Computed values

HfSnS₄, substitutional P impurity at the S site (P_S) (next to 1 Hf and 2 Sn) in a sheet, doped with 6.25% phosphorus by GW (G₀W₀@r²SCAN) => calculated largest Eg near the Fermi energy 2.002 eV, calculated HOMO-LUMO energy gap ΔEHL 2.002 eV
W2IrRh (I4/mmm), (100) surface, 3.9 Å film by rMS-RPBEl => density of states N(E) averaged over approximately EF ± 0.2 eV 0.898 states/eV per atom
Cu2Sb-type MnAlGe (P4/nmm), Co substituting for Al, 1 in 8 by r2SCAN => a-axis lattice constant 3.830 angstrom, lattice parameter c 5.984 angstrom, doped-site bond distance d_avg, averaged over the 9 nearest neighbours 2.589 angstrom, relative change in volume per atom -1.348 %
ε-Ti₂N, substitutional Ce impurity at the Ti site (Ce_Ti), doped with 12.5% cerium by HSE12s => density of states N(E) averaged over approximately EF ± 0.4 eV 0.456 states/eV per atom
α-GeSe (Pnma), Be substituting for Ge, 1 in 16 by HSE06 => calculated largest Eg near the Fermi energy 1.496 eV, calculated HOMO-LUMO energy gap ΔEHL 1.496 eV; vs observed: undoped GeSe (orthorhombic, Pnma): band gap = 1.1 eV (indirect)
orthorhombic Sr₂Fe₃O₃S₂ (Pbam, No. 55), neutral O vacancy (V_O) (6-fold site), periodic cell with 40 atoms by PBEsol => mean outward NN displacement Δr around the defect 0.081 angstrom, largest host-atom relaxation distance 0.117 angstrom
tetragonal Ir₄Ni₅ (I4/mmm, No. 139), neutral Ir vacancy (V_Ir), periodic cell with 27 atoms by r2SCAN => density of states N(E) averaged over approximately EF ± 0.4 eV 1.435 states/eV per atom
monoclinic Rb₃TlLa₂In₂O₈ (C2/m, No. 12) by HSE06 => average distance d_avg from Rb to the 6 nearest atoms 2.902 angstrom, average distance d_avg from Tl to the 6 nearest atoms 2.968 angstrom
orthorhombic CaZrF₆ (Cmme, No. 67) by r2SCAN => a-axis lattice constant 7.507 angstrom, b-axis lattice constant 10.54 angstrom, lattice parameter c 5.176 angstrom
monoclinic PbCdSn₂Se₄ (C2/m, No. 12) by PBEsol => average distance d_avg from Se to the 6 nearest atoms 2.963 angstrom
cubic Mn₃Ir (Pm3̄m, No. 221), (111) slab, 4.1 Å thick layer by HISS => magnetic moment 3.40 Bohr magnetons per atom
La₃Pt₂Cu₄, film, in (001) orientation,, ~8 Å slab cut parallel to {10-11} of the hexagonal parent structure, with Au occupying the outermost Cu sites by vdW-DF => E_vac − EF 3.13 eV
orthorhombic Nb₃V₂Tl (Cmmm, No. 65) by HISS+SOC => density of states N(E) averaged over approximately EF ± 0.4 eV 0.488 states/eV per atom, ΔE_mix vs. Cmmm V₅Tl and Cmmm Nb₅Tl -1.831 meV per atom
cubic NaAg₃TiTe₄ (P4̄3m, No. 215), substitutional Hg impurity at the Ag site (Hg_Ag), 1-in-12 replacement by r²SCAN+rVV10 => ΔE_sub 0.70 eV
tetragonal HfZrInAl (P4mm, No. 99), substitutional Cd impurity at the In site (Cd_In), 1-in-8 replacement by r²SCAN+rVV10 => density of states N(E) averaged over approximately EF ± 0.4 eV 0.622 states/eV per atom
trigonal Mg₄CdZn₃O₈ (P3m1, No. 156), substitutional Fe impurity at the Zn site (Fe_Zn) (site 2 of 3), 1-in-12 replacement by r2SCAN (remark: doubtful: the moment doesn't fit the electron count, so bands are partly filled on this k-mesh) => total magnetic moment per cell 4.51 Bohr magnetons, largest atomic spin magnetic moment 3.612 Bohr magnetons
YbAl2Ge2 (P-3m1), (0001) surface, 20.2 Å film by HSE06 (remark: doubtful) => E_vac − EF 4.32 eV
monoclinic Pd₃Pt₃CoAl₂ (Cm, No. 8) by r2SCAN => magnetic moment 0.27 Bohr magnetons per atom
cubic ZrIr₂Zn (Fm3̄m, No. 225), neutral Zn-on-Ir antisite defect (Zn_Ir), 32-atom supercell, referenced to the pure elements by r²SCAN+SOC => defect formation energy 1.18 eV
hexagonal Mn₃Ge (P6₃/mmc, No. 194), substitutional In impurity at the Ge site (In_Ge), 1-in-6 replacement by PBEsol => a-axis lattice constant 5.126 angstrom, lattice parameter c 4.128 angstrom, doped-site bond distance d_avg, averaged over the 12 nearest neighbours 2.630 angstrom, relative change in volume per atom 2.231 %
hexagonal LaRhP (P6₃/mmc, No. 194) by r2SCAN => average volume per atom 20.6 Å3/atom
orthorhombic Cs₈SeCl₅Br₂ (Imma, No. 74), intermediate pair by HSE06 => calculated largest Eg near the Fermi energy 2.611 eV, calculated HOMO-LUMO energy gap ΔEHL 1.388 eV, total magnetic moment per cell 2 Bohr magnetons, largest atomic spin magnetic moment 0.866 Bohr magnetons, binding energy Eb of the defect pair (negative for attraction) 0.022 eV
monoclinic HfPt₄S₄Se₆ (Cm, No. 8) by MACE-MPA-0+D3(BJ) (machine-learned potential) => average volume per atom 21.1 Å3/atom
zinc-blende GaAs (F4̄3m, No. 216), substitutional Ta impurity at the Ga site (Ta_Ga), 1-in-16 replacement by r²SCAN+D3(BJ) => total magnetic moment per cell 2 Bohr magnetons, largest atomic spin magnetic moment 0.908 Bohr magnetons